## the reaction PtF6* + H* → PtF5* + HF* on Si-terminated PtSi(011) (axes b < a < c)
harmonic transition-state theory on rev-vdW-DF2 results
remark: this method missed its lab check on barriers; the path may rise further; only an estimate, as no saddle converged; further bonds break past the saddle
log10 of the forward rate constant in site⁻¹ s⁻¹ at 200 °C and unit coverages: 2.9
log10 of the forward rate constant in site⁻¹ s⁻¹ at 300 °C and unit coverages: 4.7
log10 of the forward rate constant in site⁻¹ s⁻¹ at 400 °C and unit coverages: 5.9
log10(k_rev/s⁻¹) at 300 °C, per site at unit coverages: 0.0

## rutile germanium dioxide, V_Ge-H_i associate, charge -3, atom: Ge with 6 O at 1.76 to 2.00 Å, 2.7 Å from the defect
r²SCAN results
net Bader charge on Ge in the ground state: 2.58 e
defect-induced change in the Bader charge on germanium: 0.00 e

## SrTiO3 with the perovskite structure, (111) film at -2% biaxial strain, space group P-1, pseudocubic axes a ≤ b ≤ c, single domain at 0 K and fixed strain
DFT-LDA results
remark: the same calculation in r2SCAN+rVV10 missed its lab check; omits the quantum motion that keeps real SrTiO3 non-polar
large-signal out-of-plane permittivity over ±1 MV/cm: 175
out-of-plane ΔP at 1 MV/cm: 15.43 μC/cm²
dielectric energy storage density under a field of 1 MV/cm perpendicular to the film: 6.90 J/cm³

## PbHfO3 with the perovskite structure, stress-free, space group R3c, pseudocubic axes a ≤ b ≤ c
DFT-LDA results
remark: not checked against measurements; the cell is polar, so this may be a frozen ferroelectric's response
ionic polarisation using formal charges: 36.5 μC/cm²